oxygen vacancy (V_O) close to the interface of SnO(001) with amorphous Al2O3, 4.9 Å into the amorphous Al2O3 from interface 2, at a site bonded to 3 Al; TASK (remark: one site in one model; a metastable level in HSE06; a lower structure may be missing; the same calculation in HSE06 missed its lab check); trap energy E_T − E_V for the +2/+1 transition, with respect to the SnO valence band: 0.13 eV